| Compound | Symmetry | System | Method | Volume [Å³/atom] |
|---|---|---|---|---|
| Hg2GeSiAs4 | I-4 | - | PBEsol+D3 | 24 |
| Fr5CuO2Te | P4/mmm | (110) biaxial strain, ε = -3% | r²SCAN | 39 |